First-principles data

Al₂GaIn₂Sb₅ [Cm] was studied in PBEsol, where its mean distance d_avg of the 4 nearest atoms from the Sb site equals 2.727 Å. PtMoS₄ [P6̄m2] was studied in PBE+D3(BJ), where its mean density of states in a window of roughly ±0.2 eV centred on E_F equals 0.537 states/eV per atom. CuAu-I ordered GaInAs₂ [P4̄m2] was studied in PET-MAD-S 1.6 (machine-learned potential), where its lowest optical-branch frequency at the BZ center (negative for an imaginary mode) equals 66.72 1/cm. Within PBE, LaSnAlTiO6 [F-43m] is found to have a formation enthalpy of -2.69 eV/atom.